melt-quenched amorphous Si20.3Na11.8B8.5O59.3 by r2SCAN meta-GGA (remark: a learned potential made the glass) -> DC dielectric constant 5.07
amorphous Ge50As18Se32 by r2SCAN meta-GGA (remark: a learned potential made the glass) -> DC dielectric constant 18.7
melt-quenched amorphous Al21.7Sc10.9Hf6.2O61.2 by r2SCAN with HSE06's shift (remark: a learned potential made the glass) -> calculated Tauc gap 5.79 eV, n(633 nm) 1.872
melt-quenched amorphous GeAsSeS (atomic ratio Ge:As:Se:S = 8:39:46:7) by r2SCAN with HSE06's shift (remark: a learned potential made the glass; this method failed a lab check: Tauc gap, between like materials) -> calculated Tauc gap 1.49 eV
melt-quenched amorphous Si16.2Hf11.1Y7.3O65.5 by r2SCAN with HSE06's shift (remark: a learned potential made the glass) -> calculated Tauc gap 6.02 eV, n(633 nm) 1.777
melt-quenched amorphous Sn25.3Zr8O66.7 by r2SCAN+rVV10 (remark: a learned potential made the glass) -> density (d) 6.225 g/cm^3, elastic modulus 130 GPa, ⟨CN_cation⟩ 6.08, average distance between bonded atoms 2.089 angstrom, E_form -2.18 eV/atom
melt-quenched amorphous SiC0.818 (2.399 g/cc) by r2SCAN+rVV10 (remark: a learned potential made the glass) -> elastic modulus 185 GPa, average distance between bonded atoms 1.970 angstrom, E_form 0.300 eV/atom, scalar pressure -8.4 GPa
melt-quenched amorphous Ti14.6Sc9.9Hf7.8Al3.2O64.5 by r2SCAN with HSE06's shift (remark: a learned potential made the glass) -> calculated Tauc gap 4.27 eV, n(633 nm) 2.180
amorphous Ge27Si13Te60 by HSE06 hybrid DFT (remark: a learned potential made the glass) -> calculated Eg excluding tail states 1.39 eV
amorphous Al54Sr46 oxynitride with 31% N by r2SCAN meta-GGA (remark: a learned potential made the glass) -> DC dielectric constant 11.6
melt-quenched amorphous La34.8Al5.2O60 by r2SCAN with HSE06's shift (remark: a learned potential made the glass) -> calculated Tauc gap 5.11 eV, n(633 nm) 2.044
melt-quenched amorphous In28.6Ge9.5O61.9 by r2SCAN+rVV10 (remark: a learned potential made the glass) -> density (d) 6.395 g/cm^3, elastic modulus 104 GPa, ⟨CN_cation⟩ 5.47, average distance between bonded atoms 2.087 angstrom, E_form -1.80 eV/atom
melt-quenched amorphous Hf–Al–O–N (21.2 at.% Hf, 17.4 at.% Al, 47.3 at.% O and 14.1 at.% N) by r2SCAN with HSE06's shift (remark: a learned potential made the glass) -> calculated Tauc gap 4.22 eV, n(633 nm) 2.084
melt-quenched amorphous Ti15.2Nb12.1W3O69.7 by r2SCAN with HSE06's shift (remark: a learned potential made the glass) -> calculated Tauc gap 3.95 eV, n(633 nm) 2.309
melt-quenched amorphous GeSbSe (atomic ratio Ge:Sb:Se = 25:18:57) by r2SCAN meta-GGA (remark: a learned potential made the glass) -> DC dielectric constant 18.2
melt-quenched amorphous Hf–Y–Zr–O–N (20.2 at.% Hf, 14.5 at.% Y, 3.4 at.% Zr, 47.6 at.% O and 14.2 at.% N) by r2SCAN with HSE06's shift (remark: a learned potential made the glass) -> calculated Tauc gap 3.86 eV, n(633 nm) 2.222
melt-quenched amorphous AsSeS (atomic ratio As:Se:S = 34:28.4:37.6) by r2SCAN+D3 (remark: a learned potential made the glass) -> E_form -0.0279 eV/atom
a-CoTaB (atomic ratio Co:Ta:B = 64:14:22) by r2SCAN meta-GGA (remark: a learned potential made the glass) -> density (d) 10.30 g/cm^3, average atomic coordination 12.1, average distance between bonded atoms 2.464 angstrom, E_form -0.0552 eV/atom
melt-quenched amorphous GeSbTeSe (atomic ratio Ge:Sb:Te:Se = 15:10:24:51) by r2SCAN with HSE06's shift (remark: a learned potential made the glass) -> n(1550 nm) 3.170
melt-quenched amorphous SiB0.095C0.135N0.122 (2.429 g/cc) by r2SCAN+rVV10 (remark: a learned potential made the glass) -> elastic modulus 140 GPa, average distance between bonded atoms 2.156 angstrom, E_form 0.108 eV/atom, scalar pressure -2.6 GPa
melt-quenched amorphous SiB:H (77 at.% Si, 18 at.% B and 5 at.% H, 2.435 g/cc) by r2SCAN+rVV10 (remark: a learned potential made the glass) -> elastic modulus 130 GPa, average atomic coordination 4.20, average distance between bonded atoms 2.231 angstrom, E_form 0.309 eV/atom, scalar pressure 1.6 GPa
amorphous Si53N30H17 at 2.178 g/cm³ by r2SCAN+rVV10 (remark: a learned potential made the glass) -> elastic modulus 108 GPa, average atomic coordination 3.61, average distance between bonded atoms 1.991 angstrom, E_form -0.430 eV/atom, scalar pressure -1.9 GPa
melt-quenched amorphous Al23.3Hf10.9Sr4.7O61.2 by r2SCAN with HSE06's shift (remark: a learned potential made the glass) -> calculated Tauc gap 5.73 eV, n(633 nm) 1.808
non-crystalline Al–Sr–O (33.7 at.% Al, 7.9 at.% Sr and 58.4 at.% O) by r2SCAN meta-GGA (remark: a learned potential made the glass) -> DC dielectric constant 8.75
melt-quenched amorphous Nb11.9Ta9Ti6.9Si2.1O70.1 by r2SCAN meta-GGA (remark: a learned potential made the glass) -> DC dielectric constant 21.3
melt-quenched amorphous Si–Y–Ca–O–N (30.4 at.% Si, 7.1 at.% Y, 2 at.% Ca, 34.5 at.% O and 26 at.% N) by r2SCAN+rVV10 (remark: a learned potential made the glass) -> density (d) 3.194 g/cm^3, elastic modulus 119 GPa, ⟨CN_cation⟩ 4.47, average distance between bonded atoms 1.899 angstrom, E_form -2.27 eV/atom
melt-quenched amorphous Zn21Si8.2Sn7Ga4.9O58.8 by r2SCAN+rVV10 (remark: a learned potential made the glass) -> density (d) 4.981 g/cm^3, elastic modulus 95.8 GPa, ⟨CN_cation⟩ 4.54, average distance between bonded atoms 1.930 angstrom, E_form -2.00 eV/atom
amorphous Ge27Sb18Te55 by r2SCAN+rVV10 (remark: a learned potential made the glass) -> density (d) 5.636 g/cm^3, elastic modulus 24.3 GPa, average atomic coordination 2.81, average distance between bonded atoms 2.797 angstrom, E_form 0.0355 eV/atom
melt-quenched amorphous Zr21.2Y8.3Hf5.2O65.3 by r2SCAN+rVV10 (remark: a learned potential made the glass) -> density (d) 6.122 g/cm^3, elastic modulus 140 GPa, ⟨CN_cation⟩ 6.60, average distance between bonded atoms 2.177 angstrom, E_form -3.73 eV/atom
amorphous Y55Zr30Nb15 oxide by r2SCAN with HSE06's shift (remark: a learned potential made the glass) -> calculated Tauc gap 4.52 eV, n(633 nm) 2.086
melt-quenched amorphous Al32.9Lu4.8Si2O60.4 by r2SCAN+rVV10 (remark: a learned potential made the glass) -> density (d) 4.001 g/cm^3, elastic modulus 143 GPa, ⟨CN_cation⟩ 4.71, average distance between bonded atoms 1.869 angstrom, E_form -3.27 eV/atom
melt-quenched amorphous GeAsSbTe (atomic ratio Ge:As:Sb:Te = 30:12:13:45) by r2SCAN with HSE06's shift (remark: a learned potential made the glass; this method failed a lab check: Tauc gap, between like materials) -> calculated Tauc gap 0.468 eV